Calculated properties

r2SCAN+rVV10 gives Al4CdLi2Te8 (C2) a theoretical density of 4.49 g/cm³, a decomposition energy (negative if stable) of 15 meV/atom and a cohesion energy of 3.32 eV atom⁻¹.

r2SCAN+rVV10 predicts that InLi5Te3 (P-3m1) has a theoretical density of 3.94 g/cm³, a decomposition energy (negative if stable) of 35 meV/atom and a cohesion energy of 3.02 eV atom⁻¹.

r2SCAN meta-GGA gives V6Hf2Co2TlNa5O24 (C2/c) a theoretical density of 4.85 g/cm³, a decomposition energy (negative if stable) of 7 meV/atom and a cohesion energy of 5.66 eV atom⁻¹.

r2SCAN+rVV10 gives Ni2SbTe2 (P6_3/mmc) a theoretical density of 7.88 g/cm³, a decomposition energy (negative if stable) of -29 meV/atom, a cohesion energy of 3.81 eV atom⁻¹ and a density of states at the Fermi energy of 0.43 per eV per atom.